Computed values

Calculations on a suspended (001)-oriented film, 2.95 nm in thickness, of niobium monoarsenide (NbAs) (space group I4$_1$md, #109) (thickness: 20 atomic layers, termination: asymmetric (Nb on top), adsorbate: H (ordered, top side only), coverage: 8.3 atoms/nm²) with RPBE on rescaled r²SCAN geometries (remark: functionals differ widely on its moments) yield a density of states at the Fermi energy per conductor atom of 0.297 states/(eV atom).

Calculations on randomly distributed substitutional Ar on W sites in wolfram (W) (space group Im$\bar{3}$m, #229) (concentration of 3.0 per 100 host sites) with GGA-PBEsol yield a g(E$_F$), electronic density of states per atom at the Fermi level of 0.46 states/(eV atom).

With GGA-PBEsol, we obtain for randomly located aluminum vacancy defects (V_Al) in ruthenium monoaluminide (RuAl) (space group Pm$\bar{3}$m, #221) (defect concentration 6% on the Al sublattice, 2.8 per 100 sites overall, FM starting configuration) (remark: relaxed without spin) a g(E$_F$), electronic density of states per atom at the Fermi level of 0.84 states/(eV atom).

With GGA-PBEsol, we obtain for randomly distributed substitutional In on Ir sites in iridium (Ir) (space group Fm$\bar{3}$m, #225) (concentration of 12.0 per 100 host sites) a g(E$_F$), electronic density of states per atom at the Fermi level of 0.91 states/(eV atom).

With r²SCAN on PBEsol geometries, we obtain for randomly distributed C interstitials in cobalt monoaluminide (CoAl) (space group Pm$\bar{3}$m, #221) (defect-to-lattice-site ratio 6.1:100, initial spin moments aligned parallel) (remark: not fully relaxed; this functional tends to overestimate metals' moments) a g(E$_F$), electronic density of states per atom at the Fermi level of 0.30 states/(eV atom).

With LDA on PBEsol geometries, we obtain for randomly distributed substitutional Rh on Ru sites in elemental ruthenium (Ru) (space group P6$_3$/mmc, #194) (concentration of 25.0 per 100 host sites) a g(E$_F$), electronic density of states per atom at the Fermi level of 0.81 states/(eV atom).

Calculations on randomly distributed substitutional F on Si sites in nickel disilicide (NiSi$_2$) (space group Fm$\bar{3}$m, #225) (2.9 defects per 100 lattice sites, i.e. 4% of the Si sublattice) with GGA-PBEsol (remark: many defects may have changed form on relaxing; not fully relaxed) yield a g(E$_F$), electronic density of states per atom at the Fermi level of 0.28 states/(eV atom).

With GGA-PBEsol, we obtain for randomly distributed substitutional V on Rh sites in elemental rhodium (Rh) (space group Fm$\bar{3}$m, #225) (concentration of 2.9 per 100 host sites) a g(E$_F$), electronic density of states per atom at the Fermi level of 1.2 states/(eV atom).

Calculations on randomly distributed substitutional Cl on Al sites in copper dialuminide (CuAl$_2$) (space group I4/mcm, #140) (2.9 defects per 100 lattice sites, i.e. 4% of the Al sublattice) with GGA-PBEsol (remark: many defects may have changed form on relaxing) yield a g(E$_F$), electronic density of states per atom at the Fermi level of 0.32 states/(eV atom).

With RPBE on rescaled r²SCAN geometries, we obtain for a suspended (0001)-oriented film, 1.16 nm in thickness, of Al$_3$Ir (space group P6$_3$/mmc, #194) (9 atomic layers, Al termination on both faces, as-cut d$_{12}$ = 1.32 Å to the mixed Al/Ir subsurface layer) a g(E$_F$), electronic density of states per atom at the Fermi level of 0.237 states/(eV atom).

Calculations on randomly distributed substitutional Zr on Ta sites in elemental tantalum (Ta) (space group Im$\bar{3}$m, #229) (concentration of 3.0 per 100 host sites) with LDA on PBEsol geometries yield a g(E$_F$), electronic density of states per atom at the Fermi level of 1.3 states/(eV atom).

Calculations on a free-standing 0.58 nm diameter [0001] nanowire of Ti (space group P63/mmc) (7 atoms per repeat) with RPBE on rescaled r²SCAN geometries (remark: partly reconstructed from the ideal cut; a lower magnetic state may have been missed) yield an electronic DOS per atom at the Fermi energy (smearing applied, Fermi energy in the bandgap) of 0.778 states/(eV atom).

With r²SCAN, we obtain for a suspended (101)-oriented film, 1.86 nm in thickness, of Ru$_2$Al$_3$ (space group I4/mmm, #139) (31-atomic-layer slab with two Al-terminated surfaces, each cleaved 0.58 Å above the underlying Al layer) a g(E$_F$), electronic density of states per atom at the Fermi level of 0.308 states/(eV atom).

With r²SCAN, we obtain for a suspended 1.94 nm diameter [110]-oriented nanowire of cobalt disilicide (CoSi$_2$) (space group Fm$\bar{3}$m, #225) (89 atoms per unit cell, composition Co$_{30}$Si$_{59}$) (remark: its moments are unsure; another spin state competes) a g(E$_F$), electronic density of states per atom at the Fermi level of 0.463 states/(eV atom).

Calculations on a suspended 0.87 nm diameter [0001]-oriented nanowire of niobium disilicide (NbSi$_2$) (space group P6$_2$22, #180) (27 atoms per unit cell, composition Nb$_9$Si$_{18}$) with PBEsol on rescaled r²SCAN geometries (remark: partly reconstructed from the ideal cut; functionals differ widely on its moments) yield a g(E$_F$), electronic density of states per atom at the Fermi level of 0.547 states/(eV atom).

Calculations on a suspended (100)-oriented film, 0.43 nm in thickness, of ditungsten nitride (W$_2$N) (space group I4$_1$/amd, #141) (thickness of 2 atomic planes) with RPBE on rescaled r²SCAN geometries yield a g(E$_F$), electronic density of states per atom at the Fermi level of 0.840 states/(eV atom).

With r²SCAN, we obtain for a suspended (0001)-oriented film, 1.28 nm in thickness, of tungsten monocarbide (WC) (space group P$\bar{6}$m2, #187) (9 atomic layers, W-terminated on both sides, ordered Cl adlayer of 6.8 atoms/nm² on the top surface) a density of states at the Fermi energy per conductor atom of 0.233 states/(eV atom).

Calculations on a free-standing 2.2 nm thick (110) film of Os2Al3 (space group I4/mmm) (10 atomic layers) with r²SCAN yield a g(E$_F$), electronic density of states per atom at the Fermi level of 0.489 states/(eV atom).

With r²SCAN on PBEsol geometries, we obtain for randomly distributed O interstitials in Ni$_2$Al$_3$ (space group P$\bar{3}$m1, #164) (12.0 per 100 lattice sites, begun near sites of Ni, with those atoms pushed between the sites instead) (remark: not fully relaxed) a g(E$_F$), electronic density of states per atom at the Fermi level of 0.30 states/(eV atom).

Calculations on randomly distributed substitutional Ag on Al sites in aluminium (Al) (space group Fm$\bar{3}$m, #225) (concentration of 12.0 per 100 host sites) with r²SCAN on PBEsol geometries yield a g(E$_F$), electronic density of states per atom at the Fermi level of 0.36 states/(eV atom).